First-principles data

Boltzmann transport at a constant relaxation time (r2SCAN's bands fitted to HSE06's, with spin-orbit coupling) run on BiCuTe2 [R3m], temperature: 300, bands: hse06, doping: 20 finished: p-type PF_max (300 K, τ = 10 fs) = 9.1 μW/(cm K²), maximum p-type power factor along the best axis at 300 K (τ = 10 fs) = 11.6 μW/(cm K²), ratio of the maximum p-type power factor along the best axis to the worst-axis power factor at the same carrier concentration and 300 K = 1.3